{"formula": "La2Sc3", "sg": "R-3m", "case": "(11-20) surface, 6.8 Å film", "xc": "HSEsol", "remark": "doubtful: it includes the strain energy of another functional's geometry", "E_surf [J/m^2]": 1.1}
{"formula": "In2Mg2Sr2Ba", "sg": "R-3m, rhombohedral", "case": "(11-20) face, 10.4 Å film", "xc": "r2SCAN", "E_surf [J/m^2]": 0.6}